Computed values

formula, symmetry, case, method, remark, result
clean Al(100) surface after addition of 3.1 F/nm², -, "recoil ejection of AlF from the surface, AlF launched as a whole along the outward normal, its Al having 3 bonds to surface F and lying 1.62 Å below the outermost atom, 1.27 nm² surface cell, T = 0 K", r2SCAN molecular dynamics, not checked against measurements, estimated final outward KE of escaped AlF3 following a recoil of 8.665 eV 0.03 eV
H-terminated Ge(100)-(2×1) (one H per dimer atom), -, "etch step (*Ge)2GeI2 + HI(g) → (*Ge)GeI3 + *GeH (HI breaking the Ge-Ge back bond; once the site has reacted with 1 HI), 1.28 nm² slab model", r2SCAN+rVV10, "its k-points omit Γ, so the gap may be too wide", pre-reaction highest occupied energy level of the slab with respect to vacuum -5.18 eV; vacuum-aligned LUMO level of the starting slab -3.69 eV
wurtzite GaN, P63mc, "Si on Ga's site next to a vacancy of Ga, charge -2, C1 symmetry, atom: the defect's Si, with 4 N as neighbours", DFT-r2SCAN, "the defect has a further local mode, which wasn't calculated", highest local vibrational mode (LVM) frequency with only this atom allowed to move 619 1/cm; Einstein wavenumber along the intermediate principal axis (all other atoms fixed) 520 1/cm; Einstein wavenumber along the softest principal axis (all other atoms fixed) 497 1/cm
amorphous InGaZnO_x (In/Ga/Zn molar ratio 3/2/1), -, "O atom (bonded to 1 In, 1 Ga and 1 Zn; 3.98 Å from the defect) at an O vacancy (charge 0; the missing O was bonded to 2 In, 1 Ga and 1 Zn; nearest metals Zn at 1.5 Å, Ga at 1.7 Å, In at 2.2 Å, In at 2.7 Å and In at 3.2 Å)", DFT-r2SCAN, not checked against measurements; a learned potential made the glass; with the core hole its sign may differ, initial-state chemical shift of the O 1s binding energy from its mean in the defect-free film -0.20 eV; initial-state O 1s core-level shift (CLS) from the same atom's binding energy in the pristine structure -0.03 eV
HF-mediated Si–N bond scission in the SiCN model cluster SiF3-N(CH3)SiH3 in water, -, "with 3 extra explicit water molecules and 1 M etchant, via an associative route", ωB97M-V/C-PCM//B3LYP-D4, this method missed its lab check, "Gibbs free energy of TS4 (Si–N cleavage and H transfer) relative to the separated reactants at 25 °C 8.8 kJ/mol; relative Gibbs energy of the post-reaction complex (25 °C, separated reactants as zero) -74.9 kJ/mol"
SiH2I2 adsorbed on Si-terminated TaSi2(10-12) precovered with 9.2 Cl per nm², -, lateral cell area: 1.53 nm², r2SCAN+rVV10//rev-vdW-DF2, the same calculation in rev-vdW-DF2 missed its lab check on clean surfaces; the surface itself rearranges; the layer rearranges into a lower form than its reference; it may split as it lands; an adsorbed state may be short-lived; may include a further rebuilding of the surface; the layer is metastable; it binds differently on the clean surface, ΔE_ads relative to the clean surface (positive = weaker adsorption) 0.78 eV
non-crystalline Y2O3, -, "one H2 molecule, at one cell's bottleneck, in a ring of 4 Y and 4 O atoms, centred 1 Å from the nearest atom of the undisturbed glass, closest contact H to O 1.61 Å, at the transition state", r2SCAN+rVV10, "a learned potential made the glass; bonds of the glass change; for the intact gas, which may also react with the glass", "harmonic vibrational frequency of the guest's highest mode with the glass atoms frozen 3840 1/cm; 2nd highest harmonic normal-mode frequency of the gas species with the glass network fixed 1320 1/cm; guest harm. vib. freq. (3rd highest, glass fixed) 830 1/cm; 4th highest harmonic frequency from the guest-only partial Hessian 740 1/cm; 5th highest harmonic frequency from the guest-only partial Hessian 520 1/cm"
B3-type AlN with cation-site occupancies of 16.7% Sr and 16.7% Ge, -, "zero pressure, one Al32Sr8Ge8N48 SQS", r2SCAN+rVV10, -, "effective coordination of N atoms 3.4; d_mean(N), bond length 1.908 Å"
ordered In0.5Al0.5P, "P-4m2, No. 115", Bi_P center, DD-RSH-CAM, "not converged with the cell's size; spin-orbit coupling matters here, and is left out", (+1/0) charge transition level above the VBM 0.31 eV; (+1/0) charge transition level below the CBM 2.06 eV
homogeneous gas reaction IrH(PF3)4 + NH2 → Ir(PF3)4 + NH3 (abstraction route), -, -, ωB97X-D3(BJ), -, "Ir–H interatomic distance for the bond that reacts in the first reactant 1.63 Å; BO_Mayer(Ir–H) of the reacting bond in reactant 1 0.72; q(Ir) (Hirshfeld, reactant 1) -0.23 e"
SiH4 + F → SiH3 + HF reaction with all species adsorbed on Si/Ti-terminated Ti5Si3(0001), -, -, rev-vdW-DF2, "the program warned about an electronic state; a lower path, on which other bonds change too, may exist; a much lower path may exist", "Si-H bond length in the transition state (breaking bond) 1.89 Å; H-F separation at the saddle point for the nascent bond 1.13 Å; imaginary frequency of the transition state (magnitude, rigid slab) 782 1/cm; q_Bader(ads) at the TS -1.14 e; ZPE correction to the forward barrier -0.08 eV"
H_O in the TiN(001)/a-HfO2/TiN(001) stack, -, "mixed Hf/Ti site (2 Hf, 1 Ti), 1.8 Å from the electrode's outermost plane at interface 1, 8.6×10¹³ cm⁻²", DFT-PBEsol, one site in one model, number of electrons transferred from the defect to the electrode (Bader) 0.46; Bader charge on H -0.59 e